First-principles data

Within DFT-HSE06, V_Ge^0 (next to 2 Ge and 2 Sn) in Sn4SiGe3 [Pmm2] (32 atoms per supercell) is found to have a density of states within about 0.4 eV of the Fermi level of 0.183 states/eV per atom.
Within HSE12s, a (100) slab of K2CdSiTe4 (approximately 13 Å thick, indexed in the ordered unit cell, with S on the outermost Te sites) is found to have an ionization energy of 5.66 eV.
Within DFT-PBEsol, Li_Mg (next to 6 Ga and 6 Mg) in Mg2Ga [P-62m] (site fraction 1/24) is found to have a density of states within about 0.4 eV of the Fermi level of 0.395 states/eV per atom.
a (100)-oriented Cs2NiCl5 surface [I4mm] (18.0 Å thin film) was studied in DFT (LDA), where its ionization energy equals 6.23 eV.
Within MS2, Ti_Hf in HfZrCr4 [F-43m] (site fraction 1/4) is found to have a density of states within about 0.4 eV of the Fermi level of 0.802 states/eV per atom.
V_Al^0 (site 1 of 2) in In3GaAl2As6 [Cm] (36 atoms per supercell) was studied in r2SCANh (remark: doubtful: the moment doesn't fit the electron count, so bands are partly filled on this k-mesh), where its theoretical widest gap near the Fermi level equals 0.666 eV, its theoretical gap between filled and empty levels equals 0.000 eV, its net spin moment of the cell equals 1.5 μB and its largest spin moment on one atom equals 0.326 μB.
Within DFT-PBEsol, the (110) surface of Ni2AgSi [P4/mmm] (5.8 Å film) is found to have a density of states within about 0.2 eV of the Fermi level of 0.536 states/eV per atom.
A neutral C interstitial in CaMgCu [P4/nmm] (48-atom cell, from the pure elements) was studied in DFT-r2SCAN, where its defect formation energy equals 1.17 eV.
The (101) surface of Sr2SbBr [I41/amd] (17.5 Å film) was studied in DFT (LDA), where its ionization energy equals 3.28 eV.
Cu4MnSe4 [I-42m] was studied in PET-OMat-S (machine-learned potential), where its energy of formation equals -0.23 eV/atom.
Within DFT-r2SCAN, a (110)-oriented Zr3Nb2N5 surface [C2/m] (12.0 Å thin film) is found to have a surface energy of 2.33 J/m2.
O_i^0 in Zr2O [P-31m] (27 atoms per supercell) was studied in HISS, where its density of states within about 0.4 eV of the Fermi level equals 0.244 states/eV per atom.
a (100)-oriented Ga2AlP3 surface [C2] (17.3 Å thin film) was studied in r2SCAN+D4, where its ionization energy equals 5.67 eV.
Au2InSn2Sb [R3m] was studied in HSE03, where its density of states within about 0.4 eV of the Fermi level equals 0.363 states/eV per atom.
Within HSE06+D3(BJ), an isolated sheet of Hf2PSe2 [R-3m] (layer number N = 1) (remark: doubtful) is found to have a work function of 5.18 eV.
V_Ti^0 in Zr3TiN4 [Cmmm] (32-atom supercell, referenced to the pure elements) was studied in r2SCAN+SOC, where its defect formation energy equals 2.54 eV.
Within DFT-HSE06, a (110)-oriented Hf3Fe2In surface [P4/mmm] (12.9 Å thin film) (remark: doubtful: it includes the strain energy of another functional's geometry) is found to have a surface energy of 2.08 J/m2.
Within LMBJ, Hf_Lu (site 2 of 2) in X1-Lu2SiO5 (site fraction 1/8) (remark: doubtful: differences from other cells or methods may come from unequal k-meshes, smearings or other settings) is found to have a largest spin moment on one atom of 0.647 μB.
BiTeSeCl4 [P-1] was studied in evGW0@PBEsol, where its theoretical band gap equals 2.65 eV.
Sb3AsN4O4 [P1] was studied in DFT-PBEsol, where its longitudinal speed of sound in a polycrystal equals 3.075 km/s, its transverse speed of sound in a polycrystal equals 1.686 km/s and its elastic Debye temperature equals 210.8 K.
a (001)-oriented K2NiF4-type Sr2TiO4 surface (6.3 Å thin film) was studied in TPSS (remark: doubtful: it includes the strain energy of another functional's geometry), where its surface energy equals 0.63 J/m2.
Within DFT-HSE06, Cl_O (site 2 of 4) in TeSO4 [Cc] (site fraction 1/16) is found to have a theoretical widest gap near the Fermi level of 2.233 eV, a theoretical gap between filled and empty levels of 2.233 eV, a net spin moment of the cell of 1 μB and a largest spin moment on one atom of 0.187 μB.
Within PET-OMat-S (machine-learned potential), a (010)-oriented Sr2AuIn3 surface [Cm] (4.9 Å thin film) is found to have a surface energy of 0.58 J/m2.
Ni_Nb in L10 NbIr (site fraction 1/16) was studied in MACE-MPA-0 (machine-learned potential), where its substitution energy equals 0.36 eV.